Task: estimate the PBEsol result for Hg substituting for In in Mg2La3In (C2/m) (1 in 4).
Answer: near-Fermi-level density of states (DOS, window half-width ≈ 0.4 eV) 0.972 states/eV per atom

Task: estimate the HSE06 result for Co substituting for Fe in YFeIrSi2 (I-4m2) (1 in 5).
Answer: near-Fermi-level density of states (DOS, window half-width ≈ 0.4 eV) 0.282 states/eV per atom